Computed values

Calculations on a bromine substitutional on selenium (BrSe) (site 1 of 7) in a sheet of Ga$_6$In$_2$Se$_7$S (sublattice concentration 1/14) with PBEsol+D3(BJ) yield a work function φ of 3.77 eV.
With LDA, we obtain for a neutral Ge vacancy (next to 5 Ge, 3 Mo and 2 Ti) in TiMoGe4 (space group C2/m) (36-atom cell) an average DOS within approximately ±0.4 eV of the Fermi level of 0.517 states/eV per atom.
Calculations on TaPd (space group P4/mmm) with HISS yield an average DOS within approximately ±0.2 eV of the Fermi level of 0.578 states/eV per atom and a ⟨v$_F$⟩ of 6.496 10⁵ m/s.
With DD-RSH-CAM, we obtain for AcBeGeH (space group P3m1) a calculated largest energy gap near the Fermi level of 0.838 eV and a calculated HOMO-LUMO gap of 0.838 eV.
Calculations on the (11-20) face of ordered AlP$_{0.4}$Sb$_{0.6}$ (space group R3m) (thickness t = 6.2 Å) with HSE06 yield an electron affinity (EA) of 4.83 eV.
Calculations on ordered Sc$_{0.5}$In$_{0.5}$N (space group Pmc2$_1$) with LDA (remark: doubtful: it includes the strain energy of another functional's geometry) yield a ΔH$_f$ of -1.05 eV per atom.
Calculations on Zn$_4$BeSe$_3$Te$_2$ (space group Imm2) with HSE06 yield a volume of 24.1 Å^3/atom.
With optPBE-vdW, we obtain for CuAgHf (space group P4/mmm) a volume of 17.2 Å^3/atom.
With r2SCAN, we obtain for the (110) face of MgSrBa$_2$ (space group P4/mmm) (thickness t = 9.2 Å) a surface formation energy of 0.39 J/m^2.
With r2SCAN, we obtain for the (11-20) face of Ga$_3$AuSc$_2$ (space group P3m1) (thickness t = 6.5 Å) a calculated band gap E$_g$ of 0.00 eV.
Calculations on a neutral Mn-on-Fe antisite (site 2 of 5) in MnFe8Pt2Pd (space group Pm) (24-atom cell) with PBEsol (remark: not the ground state) yield a largest single-site spin moment (m$_{max}$) of 3.067 μ_B.
Calculations on Pt$_6$Mg$_5$Ca (space group Cmmm) with HSE12 yield an average DOS within approximately ±0.4 eV of the Fermi level of 0.183 states/eV per atom.
Calculations on the (110) face of SbAs$_2$Se$_6$ (space group C2/c) (thickness t = 15.8 Å) with optB86b-vdW (remark: doubtful) yield an average DOS within approximately ±0.2 eV of the Fermi level of 0.241 states/eV per atom.
With mBJ, we obtain for Cd$_4$ZnSe$_2$S$_3$ (space group C2) a median photon energy of the optical transitions of 6.750 eV.
With r2SCAN, we obtain for the (10-10) face of BiSc$_2$Se (space group R-3m) (thickness t = 3.4 Å) a surface formation energy of 0.96 J/m^2.
With HSE06, we obtain for a molybdenum substitutional on vanadium ($\mathrm{Mo_{V}}$) (site 1 of 2) in V$_2$NbTa$_2$N$_5$ (space group P3m1) (sublattice concentration 1/8) (remark: doubtful: it includes the strain energy of another functional's geometry) a substitution energy of 1.55 eV.
Calculations on a neutral silicon vacancy defect (VSi) in SnGeSi$_2$O$_8$ (space group P-4) (simulation box of 48 atoms) with r2SCAN yield a calculated largest energy gap near the Fermi level of 1.416 eV and a calculated HOMO-LUMO gap of 1.408 eV.
With r2SCAN, we obtain for a manganese substitutional on titanium (MnTi) (15-fold site) in Sn$_3$Ti$_5$ (space group P6$_3$/mcm) (sublattice concentration 1/20) an average DOS within approximately ±0.4 eV of the Fermi level of 0.795 states/eV per atom, a spin polarization near the Fermi level of 2.60 %, a total spin magnetic moment of the cell of 4.147 μ_B and a largest single-site spin moment (m$_{max}$) of 4.094 μ_B.
Calculations on a titanium substitutional on gallium (TiGa) in TlSe-type In$_{0.5}$Ga$_{0.5}$Te (space group I4/mcm) (sublattice concentration 1/8) with HSE06 yield a calculated largest energy gap near the Fermi level of 0.329 eV and a calculated HOMO-LUMO gap of 0.000 eV.
Calculations on the (11-20) face of Al$_3$NiCo$_2$ (space group P3m1) (thickness t = 5.4 Å) with HSE06 yield a calculated band gap E$_g$ of 0.00 eV.
With HISS, we obtain for the (100) surface of SrCuPtGe2 (space group I-4m2) (6.4 Å film) (remark: doubtful: it includes the strain energy of another functional's geometry) a surface formation energy of 0.97 J/m^2.
With PBEsol, we obtain for PbMg$_4$Ba$_4$Ge$_3$ (space group I4mm) a volume of 29.2 Å^3/atom.
Calculations on a lead substitutional on indium (PbIn) in Sn$_3$In (space group I4/mmm) (sublattice concentration 1/8) with PBEsol (remark: doubtful) yield an average DOS within approximately ±0.4 eV of the Fermi level of 0.472 states/eV per atom.
Calculations on a nitrogen substitutional on oxygen (NO) in TeOF$_2$ (space group Pca2$_1$) (doped with 25% nitrogen) with rVV10 yield a total spin magnetic moment of the cell of 1 μ_B and a largest single-site spin moment (m$_{max}$) of 0.673 μ_B.